| Compound | Case | Theory | Remark | Result |
|---|---|---|---|---|
| reaction Mo(cyclo[CCHCHCHCH])(Cp)* → Mo(Cp)* + cyclo[CCHCHCHCH]* on Mo/Si-terminated tetragonal MoSi2(110) | - | rev-vdW-DF2 | the saddle has no imaginary mode on a rigid slab | length of the breaking Mo-C bond in the transition state 2.90 Å; Bader charge on the adsorbate in the transition state (net) -1.11 e; zero-point energy correction to the forward activation energy -0.12 eV |
| reaction Mo(cyclo[CCHCHCHCH])(Cp)* → Mo(Cp)* + cyclo[CCHCHCHCH]* on Mo/N-terminated β-Mo2N(001) | - | rev-vdW-DF2 | the saddle has no imaginary mode on a rigid slab; the barrier may be too low, as DFT didn't follow the whole path; the barrier may be far too high, as the path may not begin at the reactant's lowest pose | length of the breaking Mo-C bond in the transition state 3.47 Å; Bader charge on the adsorbate in the transition state (net) -0.81 e; zero-point energy correction to the forward activation energy 0.06 eV |
| reaction MoCp(CO)2(NO)* → MoCp(CO)(NO)* + CO* on Mo(321) precovered with 10.8 O per nm² | cell cross-section 1.67 nm^2 | rev-vdW-DF2 | - | length of the breaking Mo-C bond in the transition state 2.79 Å; magnitude of the TS imaginary frequency with the slab atoms held fixed 234 cm^-1; Bader charge on the adsorbate in the transition state (net) -2.46 e; zero-point energy correction to the forward activation energy 0.00 eV |